First-principles data

We ran r2SCAN+rVV10 on NaInNpBr6 [P-31c] and found that its nearest neighbours (Np–Br) is 2.77 Å, its nearest neighbours (Na–Br) is 2.93 Å and its nearest neighbours (In–Br) is 3.19 Å.
We ran r2SCAN+rVV10 on Br1 F1 Gd1 H1 [R3̄m, no. 166] and found that its nearest neighbours (Gd–H) is 2.22 Å, its nearest neighbours (Gd–F) is 2.37 Å and its nearest neighbours (Gd–Br) is 2.96 Å.
When Ca1 Ni2 O12 Sr3 W2 [P1, no. 1] is calculated with r2SCAN+U, the nearest neighbours (W–O) is 1.91 Å, the nearest neighbours (Ni–O) is 2.04 Å, the nearest neighbours (Ca–O) is 2.40 Å and the nearest neighbours (Sr–O) is 2.50 Å.
When Al1 H1 Sn1 Sr1 [P3m1, no. 156] is calculated with DFT-r2SCAN, the nearest neighbours (Al–H) is 1.72 Å, the nearest neighbours (Sr–H) is 2.64 Å and the nearest neighbours (Al–Sn) is 2.68 Å.
When Sr4Se3S [P4/mmm] is calculated with r2SCAN+rVV10, the nearest neighbours (Sr–S) is 3.03 Å and the nearest neighbours (Sr–Se) is 3.07 Å.
When Mg1 Ru3 Y2 [P6₃/mmc, no. 194] is calculated with DFT-r2SCAN, the nearest neighbours (Ru–Ru) is 2.63 Å, the nearest neighbours (Mg–Ru) is 2.73 Å and the nearest neighbours (Y–Ru) is 3.13 Å.
When C₄H₈N₂O₂ [Pbca, no. 61] is calculated with r2SCAN+rVV10, the nearest neighbours (H–N) is 1.02 Å, the nearest neighbours (C–H) is 1.09 Å and the nearest neighbours (C–O) is 1.24 Å.
We ran DFT-r2SCAN on Ca3Zn3In [C2/m] and found that its nearest neighbours (Zn–Zn) is 2.55 Å, its nearest neighbours (Zn–In) is 2.69 Å and its nearest neighbours (Ca–Zn) is 3.17 Å.
We ran DFT-r2SCAN on Ga5 Y3 [Pnma, no. 62] and found that its nearest neighbours (Ga–Ga) is 2.59 Å and its nearest neighbours (Y–Ga) is 2.85 Å.
We ran DFT-r2SCAN on B4 Ir3 La2 Rh2 [Fmmm, no. 69] and found that its nearest neighbours (Rh–B) is 2.14 Å, its nearest neighbours (Ir–B) is 2.19 Å and its nearest neighbours (La–B) is 3.06 Å.
We ran DFT-r2SCAN on barium indium niobate [P4/mmm, no. 123] and found that its nearest neighbours (Nb–O) is 1.93 Å, its nearest neighbours (In–O) is 2.07 Å and its nearest neighbours (Ba–O) is 2.85 Å.
We ran r2SCAN+U on Al1 Ba2 F11 Mn2 [P3₂, no. 145] and found that its nearest neighbours (Al–F) is 1.75 Å, its nearest neighbours (Mn–F) is 2.02 Å and its nearest neighbours (Ba–F) is 2.62 Å.
When Ag1 As2 Y1 [P4/nmm, no. 129] is calculated with DFT-r2SCAN, the nearest neighbours (Ag–As) is 2.77 Å, the nearest neighbours (As–As) is 2.79 Å and the nearest neighbours (Y–As) is 2.96 Å.
When Mo3 V4 W4 [I4/mmm, no. 139] is calculated with DFT-r2SCAN, the nearest neighbours (V–V) is 2.64 Å, the nearest neighbours (V–Mo) is 2.67 Å, the nearest neighbours (V–W) is 2.67 Å and the nearest neighbours (W–Mo) is 2.70 Å.
When Dy1 Pm2 Rb3 Te6 [C2/m, no. 12] is calculated with r2SCAN+rVV10, the nearest neighbours (Dy–Te) is 3.10 Å, the nearest neighbours (Pm–Te) is 3.16 Å and the nearest neighbours (Rb–Te) is 3.60 Å.
When Ga2 Rh1 Ti5 [I4/mmm, no. 139] is calculated with DFT-r2SCAN, the nearest neighbours (Ti–Rh) is 2.71 Å, the nearest neighbours (Ti–Ti) is 2.71 Å and the nearest neighbours (Ti–Ga) is 2.72 Å.
We ran DFT-r2SCAN on In3Ga4Ge2 [P-62m] and found that its nearest neighbours (Ga–Ge) is 2.72 Å, its nearest neighbours (Ga–Ga) is 2.82 Å and its nearest neighbours (In–Ga) is 2.93 Å.
We ran r2SCAN+rVV10 on C₆H₁₀Cu₄I₄N₈S₂ [P1̄, no. 2] and found that its nearest neighbours (C–H) is 1.09 Å, its nearest neighbours (N–N) is 1.30 Å, its nearest neighbours (C–N) is 1.33 Å, its nearest neighbours (C–S) is 1.73 Å, its nearest neighbours (Cu–N) is 2.01 Å and its nearest neighbours (Cu–I) is 2.59 Å.
We ran DFT-r2SCAN on Al1 La2 Si2 [Pbam, no. 55] and found that its nearest neighbours (Si–Si) is 2.38 Å, its nearest neighbours (Al–Si) is 2.78 Å and its nearest neighbours (La–Si) is 3.06 Å.
When Ce1 Cl6 In1 Tl2 [P2₁/c, no. 14] is calculated with r2SCAN+U, the nearest neighbours (Ce–Cl) is 2.77 Å, the nearest neighbours (Tl–Cl) is 3.13 Å and the nearest neighbours (In–Cl) is 3.14 Å.
When Fr1 H4 K3 [I4/mmm, no. 139] is calculated with r2SCAN+rVV10, the nearest neighbours (K–H) is 2.68 Å and the nearest neighbours (Fr–H) is 2.96 Å.
When Ba5 O6 Y1 [C2/m, no. 12] is calculated with DFT-r2SCAN, the nearest neighbours (Y–O) is 2.35 Å and the nearest neighbours (Ba–O) is 2.67 Å.
When Ag2 La1 Si2 [P4/nmm, no. 129] is calculated with DFT-r2SCAN, the nearest neighbours (Ag–Si) is 2.50 Å and the nearest neighbours (La–Si) is 3.34 Å.
We ran DFT-r2SCAN on Ba1 F8 Li2 Pa1 [I4̄, no. 82] and found that its nearest neighbours (Li–F) is 1.89 Å, its nearest neighbours (Pa–F) is 2.27 Å and its nearest neighbours (Ba–F) is 2.61 Å.